DFT results

crystal	case	theory	remark	out-of-plane electric field in the film (negative if it opposes the polarization) [MV/cm]
shorted FeCAP made of (001)-oriented Pca21 Hf0.5Zr0.5O2 and W(110) electrodes	8 cation planes thick, ordered alloy, bcc W strained to fit the film, abrupt single-domain model, polarization counted from cubic fluorite, with La in place of all the outermost cations and 1/2 O removed for each outermost cation at its top interface, polarized toward the top interface	r²SCAN+rVV10	not checked against measurements	0.3
short-circuited Pt(001)/PbTiO3(001)/Pt(001) capacitor with a tetragonal P4mm film	13 cation planes thick, ending in TiO2, fcc Pt strained to fit the film, abrupt single-domain model	PBEsol on r²SCAN+rVV10 geometries	not checked against measurements; a band edge is near the Fermi level in r2SCAN+rVV10, so carriers may spill into the film	-2.1